With rev-vdW-DF2 on r²SCAN+rVV10 geometries, we obtain for one Ne atom in amorphous-phase GeS₂ (in the limiting constriction of one cell, whose centre lies 2.5 Å from the nearest atom of the undistorted network, shortest contact 2.80 Å for Ne···S) (remark: not checked against measurements; a learned potential made the glass; the top is approximate, as no saddle converged) a barrier to permeation (highest point of the easiest path through the glass, relative to the free gas) of 0.40 eV and a barrier to diffusion (highest point of the easiest path through the glass, relative to the lowest site) of 0.48 eV.

Calculations on one Ne atom in amorphous-phase ZnSnO₃ (at one cell's bottleneck, in a ring of 2 Sn, 4 Zn and 6 O atoms, centred 1.44 Å from the nearest atom of the undisturbed glass, closest contact Ne to O 2.18 Å) with r²SCAN+rVV10 (remark: not checked against measurements; a learned potential made the glass; bonds of the glass change) yield a barrier to permeation (highest point of the easiest path through the glass, relative to the free gas) of 2.55 eV and a zero-point correction to the barrier to permeation of 0.04 eV.

Calculations on one Cl2 molecule in Si₂₂C₂₂O₃₃H₆₆ model of organosilicate glass (SiCOH) with a methyl-to-silicon ratio of 1 (in the limiting constriction of one cell, whose centre lies 1.33 Å from the nearest atom of the undistorted network, shortest contact 2.53 Å for Cl···H) with r²SCAN on r²SCAN+rVV10 geometries (remark: not checked against measurements; the glass is a bond-switching model; for the intact gas, which may also react with the glass; a lower path may be missing) yield a barrier to permeation (highest point of the easiest path through the glass, relative to the free gas) of 0.87 eV and a barrier to diffusion (highest point of the easiest path through the glass, relative to the lowest site) of 0.91 eV.

Calculations on one CO2 molecule in borosilicate glass with a 4:15 molar ratio of boron to silicon (model composition Si₃₀B₈O₇₂) (at one cell's bottleneck, in a ring of 8 Si, 2 B and 10 O atoms, centred 1.78 Å from the nearest atom of the undisturbed glass, closest contact C to O 2.39 Å) with PBE0-D3(BJ) on r²SCAN+rVV10 geometries (remark: not checked against measurements; the glass is a bond-switching model) yield a barrier to permeation (highest point of the easiest path through the glass, relative to the free gas) of 1.06 eV.

With PBE0-D3(BJ) on r²SCAN+rVV10 geometries, we obtain for one H2 molecule in amorphous-phase ZrSiO₄ (at one cell's bottleneck, in a ring of 5 Zr, 4 Si and 9 O atoms, centred 2.04 Å from the nearest atom of the undisturbed glass, closest contact H to O 2.17 Å) (remark: not checked against measurements; a learned potential made the glass) a barrier to permeation (highest point of the easiest path through the glass, relative to the free gas) of 0.62 eV and a barrier to diffusion (highest point of the easiest path through the glass, relative to the lowest site) of 0.73 eV.

Calculations on one NH3 molecule in amorphous-phase TiSi₂O₆ with r²SCAN on r²SCAN+rVV10 geometries (remark: not checked against measurements; a learned potential made the glass; in some cells one of the path's saddles is unconfirmed, so the barrier may be too low, or a lower path may be missing, or counted from a lower form of the glass) yield a barrier to permeation (highest point of the easiest path through the glass, relative to the free gas, median over 5 cells) of 0.56 eV and a barrier to diffusion (highest point of the easiest path through the glass, relative to the lowest site, median over 5 cells) of 1.39 eV.

With PBE0-D3(BJ) on r²SCAN+rVV10 geometries, we obtain for one He atom in amorphous-phase Sc₂O₃ (at one cell's bottleneck, in a ring of 4 Sc and 4 O atoms, centred 1.5 Å from the nearest atom of the undisturbed glass, closest contact He to O 2.04 Å) (remark: not checked against measurements; a learned potential made the glass) a barrier to permeation (highest point of the easiest path through the glass, relative to the free gas) of 1.34 eV and a barrier to diffusion (highest point of the easiest path through the glass, relative to the lowest site) of 0.85 eV.